Computed values

triclinic gallium bismuth vanadium oxide (GaBiV2O8) (space group P-1) was studied in DFT (PBEsol), where its atomic volume equals 11 Å3/atom.
Within r²SCAN+D3(BJ), monoclinic C2H9N4O4Bi (space group Cc) is found to have an atomic volume of 9 Å3/atom.